Simulation summary

Formula & Case & Method & Remark & Lowest-formation-energy charge state with the Fermi level at the valence band edge of amorphous La$_2$O$_3$ [e] & Stable defect charge for the Fermi level at the bottom of the conduction band of amorphous La$_2$O$_3$ [e] \\
\hline
O-deficient site (V_O) with 2 F added, close to the a-La$_2$O$_3$/a-SiO$_2$ interface & in the amorphous La$_2$O$_3$, 0.5 Å away from interface 1 & TASK & one site in one model; shallow levels aren't counted & 0.00 & -2 \\